C1 Se2 Ta2 in C2/m, #12 | vdW-DF-cx | mean density of states in a window of roughly ±0.4 eV centred on E_F 0.212 states/eV per atom